formula  symmetry  system  method  remark  result  observed
GeBr4  P-43m  -  rev-vdW-DF2  doubtful  mh* (harmonic average over directions) 2.533 m_0  -
ZnSe  -  +3.6% (001) biaxial strain  WC  -  mh* (harmonic average over directions) 0.206 m_0; elastic strain energy 11.19 meV atom⁻¹; direction-averaged in-plane stress σip (positive for tension) 2.101 GPa  unstrained ZnSe (F-43m): hole mass = 0.6 m_e (density-of-states)
Sn3GeO8  P2/m  -  r2SCAN+D3(BJ)  doubtful  mh* (harmonic average over directions) 3.495 m_0  -
Ca2MgZnN2I2  Cmm2  -  PBEsol  -  mh* (harmonic average over directions) 1.788 m_0  -
alpha-PbF2  -  -  PBE  -  mh* (harmonic average over directions) 1.731 m_0  -
elpasolite Cs2AgSbCl6  -  applied [110]–[001] shear of +5.4%  TPSS  doubtful  mh* (harmonic average over directions) 0.432 m_0  -
NaBiSe2  R3m  -  PBE  -  mh* (harmonic average over directions) 0.358 m_0  -
cubic CaSnO3  -  pressure: 1.5 GPa  RPBE  doubtful  mh* (harmonic average over directions) 1.042 m_0  -
β-Si3N4  P63/m  -1% uniaxial strain along [1-100]  GFN1-xTB (tight binding)  -  mh* (harmonic average over directions) 1.656 m_0; elastic strain energy 0.812 meV atom⁻¹; uniaxial stress (tension positive) -2.284 GPa  -
MgCd2Zn2S5  R3m  -  mBJ  -  mh* (harmonic average over directions) 0.739 m_0  -
Ge3SiO8  P2  +0.5% (001) biaxial strain  PBE  doubtful  mh* (harmonic average over directions) 0.922 m_0  -
wurtzite AlN  P63mc  -2.4% biaxial strain in the (10-10) plane  PBE  -  mh* (harmonic average over directions) 0.666 m_0; elastic strain energy 15.51 meV atom⁻¹; direction-averaged in-plane stress σip (positive for tension) -9.809 GPa  -
SrCaZr2O6  Imm2  -  LAK  doubtful  mh* (harmonic average over directions) 0.909 m_0  -
InS  Pnnm  +1.2% biaxial strain in the (100) plane  PBE  -  mh* (harmonic average over directions) 0.607 m_0; elastic strain energy 1.244 meV atom⁻¹; direction-averaged in-plane stress σip (positive for tension) 0.632 GPa  -
Cu2WS4  -  isolated sheet, uniaxial ΔL/L0 = +4% along the in-plane direction orthogonal to a shortest lattice vector  PBEsol  -  mh* (harmonic average over directions) 0.570 m_0; elastic strain energy 10.85 meV atom⁻¹; uniaxial stress as force per unit width (positive for tension) 2.089 N/m  -
AgPO3  R3m  -  WC  -  mh* (harmonic average over directions) 2.845 m_0  -
K5Cl3Br2  R-3m  applied [0001]–[11-20] shear of +2.4%  WC  -  mh* (harmonic average over directions) 2.148 m_0  -
Cd5ZnS3Se3  P3m1  -  revPBE  -  mh* (harmonic average over directions) 0.336 m_0  -
Rb4GaVF12  P-3m1  uniaxial strain ε = -3% along [0001]  PBEsol  doubtful  mh* (harmonic average over directions) 6.666 m_0  -
BaPbZr2O6  Pmm2  +1.5% biaxial strain in the (100) plane  PBEsol  doubtful  mh* (harmonic average over directions) 1.565 m_0  -
Mg4ZrSnO8  P2/m  +1.5% biaxial strain in the (001) plane  PBEsol  doubtful  mh* (harmonic average over directions) 1.251 m_0  -
Ag2CO3  C2/m  pressure: 7.5 GPa  r2SCAN  doubtful  mh* (harmonic average over directions) 1.547 m_0  -
Sb2STe2  R3m  -  revPBE+D3(BJ)  doubtful: the gap is so narrow that the bands may be inverted  mh* (harmonic average over directions) 0.071 m_0  -
Mg2Zn5O7  Cm  -  PBEsol  -  mh* (harmonic average over directions) 0.622 m_0  -